Simulation summary

compound & symmetry & system & functional & remark & result \\
\hline
SnNi6Hf & P4/mmm, no. 123 & cadmium at the tin position (Cd_Sn), 1-in-4 replacement & PBEsol & doubtful: the average over energy may be far from the value at the Fermi level itself, and can even change the other way & average DOS within approximately ±0.4 eV of the Fermi level 0.733 states/eV per atom \\
BaRh3B2 & P6/mmm & Ni substituting for Rh, 1 in 18 & r2SCAN & - & ΔE_sub 1.14 eV \\
InBi3Se6 & Cm, no. 8 & hafnium at the bismuth position (Hf_Bi) (site 1 of 3), 1-in-9 replacement & r²SCAN-L & - & maximum atom-resolved spin moment 0.127 Bohr magnetons \\
PtCs2H4 & P42/mnm, no. 136 & (100) facet, thickness t = 12.2 Å & PET-OMAD-S+D3(BJ) (machine-learned potential) & - & surface energy γ 0.33 J/m² \\